First-principles data

PbSe(110) with a FeRh(110) overlayer / r2SCAN+rVV10 (remark: this method failed a lab check: work of separation) / work of interfacial separation: 1.65 J/m^2
orthorhombic Ca3AsN / hybrid DFT (HSE06) / valence-band Nv*K* at the HSE06 level: 1.0 / HSE06 hole effective mass along the lightest direction: 0.37 m0 / largest principal hole effective mass (HSE06): 0.58 m0 / HSE06 minimum direct VB1–VB2 splitting near the VBM: 0.01 eV / assured HSE06 complexity factor for holes: 1.0 / assured HSE06 hole DOS effective mass: 0.46 m0
Pmc21 ScAlN2(100) [wurtzite (11-20)] on P63mc AlN(10-10) / r2SCAN+rVV10 with HSE06 band edges / ΔEv (ScAlN2 relative to AlN): 2.09 eV / ΔEc (ScAlN2 relative to AlN): 0.651 eV
TiN(100) with a NdPt2(100) overlayer / r2SCAN+rVV10 / work of interfacial separation: 1.73 J/m^2 / minimum interfacial distance: 2.16 angstrom / CPD: 1.51 eV
NbBO4(110)/MgAs4(101) stack / r2SCAN+rVV10 with HSE06 band edges / ΔEv (NbBO4 relative to MgAs4): -3.09 eV / ΔEc (NbBO4 relative to MgAs4): -0.190 eV
MgB2O4 in C2/c, no. 15 / HSE06 with spin-orbit coupling where it matters, over all directions / electron effective mass: 0.58 m0
4H-SiC covered by Hf2La2O7 / r2SCAN with hybrid band edges (remark: a learned potential made the glass; this method failed a lab check: barrier for electrons) / conduction band offset (CBO, Hf2La2O7 relative to 4H-SiC): 0.593 eV
P42/nmc HfO2(001) on R-3 MgTiO3(0001), fit 4 / r2SCAN+rVV10 / work of interfacial separation: 1.08 J/m^2 / minimum interfacial distance: 1.92 angstrom / interfacial dipole energy: 1.53 eV
La3TaO7(100) with an Al(111) overlayer, lattice match 3 / r2SCAN+rVV10 / minimum interfacial distance: 1.70 angstrom / interfacial dipole energy: 1.95 eV
CaMoO4(001) with a Gd2BiO2(101) overlayer / r2SCAN+rVV10 / minimum interfacial distance: 2.10 angstrom / interfacial dipole energy: -1.91 eV
CdTe(110)/HfGeO4(112) stack, lattice match 4 / r2SCAN+rVV10 with HSE06 band edges / ΔEv (CdTe relative to HfGeO4): 2.74 eV / ΔEc (CdTe relative to HfGeO4): -2.21 eV
InS(010) with a ZrSi2(001) overlayer, lattice match 3 / r2SCAN+rVV10 / minimum interfacial distance: 2.19 angstrom / interfacial dipole energy: -1.65 eV
Rb2S3(010) with an Ag(111) overlayer, lattice match 4 / r2SCAN+rVV10 (remark: this method failed a lab check: work of separation) / work of interfacial separation: 0.616 J/m^2
I41/amd Sn(110) on Fm-3m ScSb(100), fit 2 / r2SCAN+rVV10 / work of interfacial separation: 1.03 J/m^2 / minimum interfacial distance: 2.96 angstrom / CPD: 0.182 eV
Rh(110)/DyNiSb(110) Schottky contact / r2SCAN+rVV10 with HSE06 band edges (remark: this method failed a lab check: a barrier's change between two metals on one substrate; 4f levels left out) / Schottky barrier to the conduction band: 0.258 eV / Schottky barrier to the valence band: 0.174 eV
P4/nmm PrOBr(001) on Fd-3m Ge(100), fit 3 / r2SCAN+rVV10 with HSE06 band edges (remark: 4f levels left out) / ΔEv (PrOBr relative to Ge): -3.21 eV / ΔEc (PrOBr relative to Ge): 1.49 eV
Fm-3m LaSb(100) on Fm-3m BaS(100), fit 2 / r2SCAN+rVV10 / minimum interfacial distance: 3.00 angstrom / interfacial dipole energy: 0.810 eV
NbB2 on InP(001) / DFT (r2SCAN) / interface energy E_int: 1.15 J/m^2
CeO2(111)/Y3TaO7(110) stack / r2SCAN+rVV10 with HSE06 band edges / ΔEv (CeO2 relative to Y3TaO7): 0.0895 eV / ΔEc (CeO2 relative to Y3TaO7): -1.50 eV
ZrS2(0001)/BaO2(001) stack / r2SCAN+rVV10 with HSE06 band edges / ΔEv (ZrS2 relative to BaO2): -0.540 eV / ΔEc (ZrS2 relative to BaO2): -2.73 eV
CaGa4O7 in C2/c, no. 15, (201) slab / DFT (r2SCAN) / specific surface energy: 1.20 J/m^2
Sr2In2O5(100) with a CsS(101) overlayer / r2SCAN+rVV10 / minimum interfacial distance: 2.36 angstrom
PbSb2O6(10-11)/Ta3N5(001) stack, lattice match 3 / r2SCAN+rVV10 with HSE06 band edges / ΔEv (PbSb2O6 relative to Ta3N5): -0.935 eV / ΔEc (PbSb2O6 relative to Ta3N5): 0.0443 eV
Hf(0001)/PtS2(0001) Schottky contact / r2SCAN+rVV10 with HSE06 band edges (remark: this method failed a lab check: a barrier's change between two metals on one substrate) / Schottky barrier to the conduction band: 0.579 eV / Schottky barrier to the valence band: 0.621 eV
I4/mmm CaO2(001) on P42/mnm GeO2(100), fit 2 / r2SCAN+rVV10 with HSE06 band edges / ΔEv (CaO2 relative to GeO2): 2.90 eV / ΔEc (CaO2 relative to GeO2): 4.26 eV
NaI(110)/CuGaSe2(110) stack / r2SCAN+rVV10 with HSE06 band edges / ΔEv (NaI relative to CuGaSe2): -1.71 eV / ΔEc (NaI relative to CuGaSe2): 1.39 eV
F-43m CdS(110) on I-42d ZnSnP2(110) / r2SCAN+rVV10 with HSE06 band edges / ΔEv (CdS relative to ZnSnP2): -1.00 eV / ΔEc (CdS relative to ZnSnP2): -0.610 eV
TiPtGe(110)/CuInSe2(110) stack / r2SCAN+rVV10 with HSE06 band edges / ΔEv (TiPtGe relative to CuInSe2): 0.639 eV / ΔEc (TiPtGe relative to CuInSe2): 1.40 eV
Zn2SnO4(010) [spinel (110)] with a Na(110) overlayer / r2SCAN+rVV10 / minimum interfacial distance: 2.17 angstrom / interfacial dipole energy: -1.49 eV
I4/mmm Gd2BiO2(001) on Fm-3m PbS(100) / r2SCAN+rVV10 / minimum interfacial distance: 2.96 angstrom / interfacial dipole energy: 0.221 eV
V2AlC(0001) with a Ti3InN(111) overlayer / r2SCAN+rVV10 / work of interfacial separation: 5.30 J/m^2 / minimum interfacial distance: 2.77 angstrom / CPD: -0.353 eV
Fe(110) on GeO2(110) (rutile structure) / r2SCAN+rVV10 with HSE06 band edges / Schottky barrier to the conduction band: 0.806 eV